Simulation summary

cubic In3TiN4 (space group Pm-3m)
functional: DFT (LDA)
K0: 202 GPa

trigonal InB2N3 (space group P3m1)
functional: DFT-PBEsol
remark: without LO-TO splitting
maximum zone-center phonon frequency (no LO-TO splitting): 1210 1/cm